Density, by material and method

### α-Zn3P2
| source | value | notes |
|---|---|---|
| expt. | 4.55 g/cm³ | 288 to 298 K |
| expt. | 4.54 g/cm³ | tetragonal, calculated from unit cell |
| GGA-PBE | 4.547 g/cm³ | calculated |
| GGA-PBEsol | 4.791 g/cm³ | calculated |
| r²SCAN | 4.69 g/cm³ | calculated |
| r²SCAN+rVV10 | 4.75 g/cm³ | calculated |
| HSE | 4.58 g/cm³ | calculated |

### antarcticite (CaCl2·6H2O)
| source | value | notes |
|---|---|---|
| expt. | 1.71 g/cm³ | hexagonal, 298 K |
| expt. | 1.68 g/cm³ | 288 to 298 K |
| expt. | 1.6775 g/cm³ | 290 K |
| r²SCAN+rVV10 | 1.8 g/cm³ | calculated |
| r²SCAN+D3 | 1.79 g/cm³ | calculated |
| GGA-PBEsol | 1.795 g/cm³ | calculated |

### scheelite LiHoF4
| source | value | notes |
|---|---|---|
| expt. | 5.72 g/cm³ | scheelite |
| expt. | 5.7 g/cm³ | scheelite, from lattice constants |
| r²SCAN | 5.88 g/cm³ | calculated |
| HSE | 5.81 g/cm³ | calculated |
| r²SCAN+rVV10 | 5.96 g/cm³ | calculated |

### beta-InI3
| source | value | notes |
|---|---|---|
| expt. | 4.69 g/cm³ | monoclinic, 298 K |
| r²SCAN+rVV10 | 4.79 g/cm³ | calculated |
| r²SCAN | 4.34 g/cm³ | calculated |
| rev-vdW-DF2 | 4.731 g/cm³ | calculated |
| r²SCAN+D3(BJ) | 4.671 g/cm³ | calculated |

### LiCe3SiS7 (P63)
| source | value | notes |
|---|---|---|
| expt. | 4.338 g/cm³ | hexagonal, calculated from lattice parameters |
| r²SCAN | 4.29 g/cm³ | calculated |

### Nd3CuSiS7 (P63)
| source | value | notes |
|---|---|---|
| expt. | 4.901 g/cm³ | hexagonal, X-ray density from lattice parameters |
| r²SCAN | 4.78 g/cm³ | calculated |
| r²SCAN+rVV10 | 4.85 g/cm³ | calculated |

### Pd3As (I-4)
| source | value | notes |
|---|---|---|
| expt. | 10.91 g/cm³ | Fe3P type, X-ray density |
| expt. | 10.88 g/cm³ | Fe3P type |
| HSE | 10.8 g/cm³ | calculated |
| GGA-PBE | 10.44 g/cm³ | calculated |
| B3LYP | 10.13 g/cm³ | calculated |
| DFT-LDA | 11.18 g/cm³ | calculated |
| r²SCAN | 10.69 g/cm³ | calculated |

### G-La2Si2O7 (P21/c)
| source | value | notes |
|---|---|---|
| expt. | 4.71 g/cm³ | type G (pseudo-orthorhombic, P21/n), powder, X-ray density |
| expt. | 4.85 g/cm³ | monoclinic |
| expt. | 4.61 g/cm³ | type G (pseudo-orthorhombic, P21/n), powder, 293 K, pycnometer |
| HSE | 4.67 g/cm³ | calculated |
| r²SCAN+rVV10 | 4.76 g/cm³ | calculated |
| r²SCAN | 4.69 g/cm³ | calculated |